Simulation summary

- beta-Si3N4 (space group P63/m), P on Si's site next to a vacancy of N, charge +1, spin 1/2, on the N site with 3 Si at a mean 1.74 Å, about C1 symmetry, nucleus: Si with 3 N at 1.72 to 1.75 Å, 3.1 Å from the atom with the most spin: DD-PBE0 on HSE06 geometries (remark: this charge is never the stable one; the isotropic part lacks core polarization) ²⁹Si isotropic hyperfine coupling constant -130 MHz, b(²⁹Si) (A∥ = a + 2b) -13.9 MHz
- Te-I, F at an interstitial site: r2SCAN+rVV10 with HSE06 band edges (remark: a lower state may be missing; this method missed its lab check) max. stable charge state q 1 e, minimum stable charge q_min -1 e
- AlN, H–Y complex (H_i–Y_Al), in its lowest form at each charge: DFT-HSE06 (remark: not checked against measurements) lowest eigenvalue of the elastic dipole tensor in charge state +1, with the Fermi level at the VBM (positive for lattice expansion) 16.7 eV, second-largest principal value of the elastic dipole tensor P_ij at q = +1 with the Fermi level at the valence band edge (positive sign for expansion) 17.3 eV, most positive principal value of the elastic dipole tensor for charge state +1, Fermi level pinned at the VBM (positive for an expansive defect) 21.0 eV
- reaction TiCpCl3* + SiCl3* → TiCpCl2* + SiCl4* on Si-terminated TiSi(210) (axes b < c < a): RPBE//rev-vdW-DF2 (remark: this method puts whole depositions too far uphill) surface reaction energy ΔE, each adsorbate in its own cell 0.69 eV
- reaction Sc(cyclo[CCHCHCHCH])CpCl* → ScCpCl* + cyclo[CCHCHCHCH]* on Al/Sc-terminated Al3Sc(111): harmonic transition-state theory on RPBE//rev-vdW-DF2 log10 of the forward rate coefficient in s⁻¹ at 200 °C 7.4, log10 of the forward rate coefficient in s⁻¹ at 300 °C 8.3, log10 of the forward rate coefficient in s⁻¹ at 400 °C 9.0, base-10 logarithm of the per-site reverse rate constant in s⁻¹ at 300 °C and unit coverages 7.6
- OH-terminated amorphous Al2O3 (7.2 OH nm⁻²), inhibitor layer of imidazole (bound by imidazole → imidazole*), 1.11 nm² cell, 0.9 molecules per nm²: r2SCAN+rVV10 (remark: one patch of a glass that a learned potential made; the slab has a lower form) van der Waals surface coverage 0.18, diameter of the largest gap in the layer 8.6 Å, ⟨z_top⟩ of the adsorbed molecules relative to the surface 3.7 Å
- gas-phase reaction Al(N(CH3)2)(C2H5)2 → Al(N(CH3)2)(C2H5) + C2H5: r2SCAN+rVV10//PBE0-D3(BJ) (remark: not checked against measurements) ΔH_r(T = 298 K) 290.3 kJ/mol
- Ru(0001)-(2×2) with 0.25 ML of O in hcp sites, N atom (bonded to H and 2 C, and to Ru of the surface) of intact adsorbed HNMe2, coverage 0.99 per nm²: RPBE ΔSCF on r2SCAN+rVV10 geometries (remark: its lab check passed, but had no case like this) Fermi-referenced N 1s XPS binding energy calibrated to a single measured peak 399.79 eV